Computed values

| compound | space group | case | functional | result |
|---|---|---|---|---|
| (11$\bar{2}$0) Al$_4$P$_2$S$_3$ surface | P$\bar{6}$m2, no. 187 | 15.1 Å thin film | GGA-PBE | γ$_{surf}$ 0.38 J/m^2 |
| TiNb$_2$Al$_9$ | C2/m, no. 12 | neutral vacancy on the niobium sublattice (V$_{Nb}$), 36-atom simulation cell | GGA-PBEsol | D(E) averaged from about 0.4 eV below to about 0.4 eV above E$_F$ 0.302 states/eV per atom |